HSE06 predicts that Fe_La in A-lanthana (total magnetic moment 5 μB for q = +4 and 4 μB for q = +3) (remark: the same atoms are lower as another defect; may be a broken-symmetry spin state; the host itself traps this carrier about as well) has a (4+/3+) charge transition level above the VBM of 0.23 eV and a (4+/3+) charge transition level below the CBM of 5.01 eV.

DD-r2SCAN gives Al_Hf in ordered Hf0.5Zr0.5O2 [Pc] (total magnetic moment 2 μB for q = +1 and 1 μB for q = 0) (remark: the same atoms are lower as another defect; the host itself traps this carrier about as well) a (+/0) charge transition level above the VBM of 0.90 eV and a (+/0) charge transition level below the CBM of 5.43 eV.